DFT results

Task: estimate the PBE+D3(BJ) result for orthorhombic TaAlF5 [Immm, no. 71].
Answer: formation energy per atom -2.39 eV/atom